Calculated properties

CCSD(T)//ωB97X-D3(BJ) predicts that the gas-phase DEA pathway of Co(SiH<sub>3</sub>)(CO) with Co(SiH<sub>3</sub>)⁻ as the ionic fragment and CO as the neutral fragment (remark: not checked against measurements; a ground state's spin is unsure) has a thermochemical threshold energy at 0 K of 0.60 eV. HSE predicts that Ge on N's site in wurtzite AlN [P63mc] (net spin 1 μB at charge 0 and 0 μB at charge -1) (remark: such values missed their lab check) has a relaxation energy (charge 0, from the geometry of charge -1) of 0.70 eV, a Huang Rhys factor (charge 0, from the geometry of charge -1) of 14, an effective phonon energy (charge 0, along the 0/-1 configuration coordinate) of 41 meV, a relaxation energy (charge -1, from the geometry of charge 0) of 0.71 eV, a Huang Rhys factor (charge -1, from the geometry of charge 0) of 14 and an effective phonon energy (charge -1, along the 0/-1 configuration coordinate) of 42 meV. HSE06//r2SCAN+rVV10 gives a rearranged form of amorphous SiO2 with OH (1.45 nm² cell) (remark: one patch of a glass that a learned potential made) a highest occupied level of the slab's upper half (relative to vacuum) of -9.01 eV and a lowest unoccupied level of the slab's upper half (relative to vacuum) of -1.45 eV. a collision-limit estimate on PBE0-D3(BJ) predicts that the gas-phase reaction GaCl2(hmds) → GaCl2 + hmds (hmds: bis(trimethylsilyl)amido) (remark: not checked against measurements) has a log10 of an upper bound on the high-pressure rate constant in s⁻¹ (200 °C) of -20.2, a log10 of an upper bound on the high-pressure rate constant in s⁻¹ (300 °C) of -13.0 and a log10 of an upper bound on the high-pressure rate constant in s⁻¹ (400 °C) of -8.0. ωB97X-D3(BJ) gives gaseous ScBr (name: scandium monobromide) (remark: a ground state's spin is unsure) a Sc-Br distance of 2.469 Å. optB88-vdW//r2SCAN+rVV10 gives the reaction [C5H7O2]* + Hf(NEtMe)4 → NEtMe* + [C5H7O2]Hf(NEtMe)3* (Hf(NEtMe)4 = tetrakis(ethylmethylamido)hafnium) at a full inhibitor layer of acetylacetone (enol) (bound by Hacac → C5H7O2* + ½ H2; 2.7 per nm²) on bare Cu(111) (1.48 nm² cell) (remark: not checked against measurements; from a constrained structure, not a true saddle) a transition-state energy (relative to the separated reactants) of -0.45 eV and an activation barrier (from the adsorbed state) of 0.95 eV. r2SCAN+rVV10 predicts that Pca2₁ ZrO<sub>2</sub>:N (6.25% anion-site substitution, 3.12% of O sites vacant for charge compensation) (stress-free, Zr32O58N4 cell) (remark: the polar phase is strongly distorted; a more distorted form of the stress-free polar phase is lower) has a volume per cation site of 33.92 Å³ and a mean polar displacement of the anions from their fluorite sites of 0.221 Å. PBE0-D3(BJ) on r2SCAN+rVV10 geometries predicts that the reaction P=O + HF → P(F)-OH of one molecule with one P=O bond in amorphous Si<sub>28</sub>B<sub>6</sub>P<sub>4</sub>O<sub>75</sub> (BPSG, 3 B : 2 P : 14 Si) (at one 1.45 Å bond picked as typical, with the attacked P bonded to O at 1.45, O at 1.54, O at 1.57 and O at 1.60 Å, and the double bond's O to 1 P) (remark: the glass is a bond-switching model) has a computed gap of the cell at Γ (before the molecule comes) of 7.78 eV, a computed gap of the cell at Γ (with the molecule beside it, before it reacts) of 7.84 eV and a computed gap of the cell at Γ (in the product) of 7.76 eV. r2SCAN-D4//ωB97X-D3(BJ) gives gaseous ZrF4(SMe2) (name: (dimethyl sulfide)tetrafluorozirconium) (remark: not checked against measurements) a vertical ionization energy of 9.86 eV, an adiabatic ionization energy (the cation is in loosely held pieces) of 8.80 eV, an adiabatic electron affinity (the anion is in loosely held pieces) of 0.81 eV and an anion vertical detachment energy (the anion is in loosely held pieces) of 3.99 eV. r2SCAN (VASP) gives H interstitial at the (111) coherent twin boundary in Al [Fm-3m, cubic] a Bader charge of H (on the lowest site in the fault) of -1.2 e, a shortest H-Al distance (on the lowest site in the fault) of 1.808 Å, a Bader charge of H (far from the fault) of -1.2 e, a shortest H-Al distance (far from the fault) of 1.847 Å and a relaxation volume (far from the fault) of 3.9 Å³. transition-state theory on ωB97M-V//r2SCAN+rVV10 predicts that tricarbonyl(trimethylenemethane)ruthenium adsorbed on a full inhibitor layer of dichlorodimethylsilane (bound by SiMe2Cl2 + H* → SiC2H6Cl* + HCl; 2.6 per nm²) on amorphous Si<sub>3</sub>N<sub>4</sub> with surface densities of 4.3 NH<sub>2</sub> and 4.3 NH per nm² (1.16 nm² cell) (remark: not checked against measurements; one patch of a glass that a learned potential made; the slab has a lower form; with estimated vibrations) has a log10 of the rate constant of molecular desorption in s⁻¹ (150 °C) of 11.6 and a log10 of the rate constant of molecular desorption in s⁻¹ (250 °C) of 12.8. harmonic transition-state theory on RPBE//rev-vdW-DF2 gives the reaction AlH(iPr-amd)* → Al(iPr-amd)* + H* on Al-terminated θ-CuAl2(001) (iPr-amd: N,N'-diisopropylacetamidinate) a log10 of the forward rate constant in s⁻¹ (200 °C) of 9.8, a log10 of the forward rate constant in s⁻¹ (300 °C) of 10.5, a log10 of the forward rate constant in s⁻¹ (400 °C) of 11.0 and a log10 of the backward rate constant in s⁻¹ (300 °C, per site at unit coverages) of 13.1.